First-principles data

- 4H-silicon carbide, oxygen interstitial adjacent to beryllium at the silicon position, 4H polytype, charge -2, Cs symmetry, local vibrational mode: the 2nd highest of 5, mostly of atoms other than the defect's O and Be: r²SCAN share of the mode's kinetic energy (on a C 1.87 Å from the defect's Be) 0.72, share of the mode's kinetic energy (on a nearby Si) 0.11, share of the mode's kinetic energy (on the defect's Be) 0.03
- m-hafnia, silicon at the hafnium position adjacent to nitrogen at the oxygen position, charge +3, at a 3-fold site of O, C1 symmetry, local vibrational mode: the only one: r²SCAN share of the mode's kinetic energy (on the defect's N) 0.58, share of the mode's kinetic energy (on an O 1.42 Å from the defect's N) 0.27, share of the mode's kinetic energy (on an O 1.46 Å from the defect's N) 0.11, share of the mode's kinetic energy (on the defect's Si) 0.04
- silicon (Si), oxygen interstitial adjacent to a lithium interstitial, charge +1, Cs symmetry, local vibrational mode: the 4th highest of 4, mostly of atoms other than the defect's O and Li: r²SCAN share of the mode's kinetic energy (on a Si 2.51 Å from the defect's Li) 0.38, share of the mode's kinetic energy (on a nearby Si) 0.24, share of the mode's kinetic energy (on the defect's Li) 0.04, share of the mode's kinetic energy (on a Si 1.65 Å from the defect's O) 0.04